Within WC, K2TiH6 in P-62m (remark: without LO-TO splitting) is found to have a top optical phonon of 1447 cm⁻¹.
Within r2SCAN, NiCo$_{2}$Ge$_{2}$ in P3m1, no. 156 is found to have a lattice constant a of 3.868 Å, a lattice constant c of 4.848 Å, a density of 8.508 g/cm³ and a mean distance to the nearest neighbour of 2.335 Å.
Within HISS, stannite-type Cu$_{2}$ZnGeTe$_{4}$ (+0.75% uniaxial strain along [100]) is found to have a calculated band gap of 0.78 eV.
Ba$_{2}$SrGa$_{3}$ in P$\bar{1}$, no. 2 was studied in PBEsol, where its calculated band gap equals 0.00 eV.
Within r2SCANh, KOsF$_{6}$ (potassium hexafluoroosmate(V)) in R$\bar{3}$, no. 148 is found to have a largest spin moment on one atom of 1.707 μB.
K4GaI5 in I4 was studied in MACE-MPA-0 (machine-learned potential), where its elastic constant C44 equals 3.92 GPa, its Poisson's ratio (Hill average) equals 0.278, its longitudinal speed of sound in a polycrystal equals 2.418 km/s, its transverse speed of sound in a polycrystal equals 1.340 km/s and its elastic Debye temperature equals 125.0 K.
B$_{2}$NP in P3m1, no. 156 (at 4 GPa) was studied in SCAN, where its calculated smallest direct gap equals 1.264 eV.
Within HSE06, half-Heusler ErPtBi (+1% biaxial strain in the (001) plane) is found to have a calculated band gap of 0.00 eV.
Li$_{4}$BaSb$_{2}$ in R$\bar{3}$m, no. 166 was studied in PET-MAD-S 1.6 (machine-learned potential) (remark: without LO-TO splitting), where its top optical phonon equals 364 cm⁻¹.
Within r2SCAN, Ga5P2Sb3 in I-4m2 is found to have a hole mass (harmonic mean over directions) of 0.102 m_e.
Within DD-RSH-CAM+SOC, monoclinic Hg₆SeSTe₄ in C2 is found to have a calculated band gap of 1.46 eV.
Within PBEsol, CaPtCN in P4/nmm, no. 129 is found to have a volume of 12.9 Å³ per atom.
Within HSE06, In$_{2}$GaAl$_{2}$As$_{5}$ in I$\bar{4}$m2, no. 119 is found to have a calculated band gap of 1.36 eV.
Within WC, Rb3ClBr2 in P-3m1 is found to have a hole mass (harmonic mean over directions) of 1.753 m_e.
Ta$_{3}$Nb$_{4}$ in I4/mmm, no. 139 (-1.5% biaxial strain in the (110) plane) was studied in HSEsol, where its calculated band gap equals 0.00 eV.
Within HISS, Ga$_{2}$NAs in R3m, no. 160 (at 12 GPa) is found to have a calculated band gap of 0.00 eV.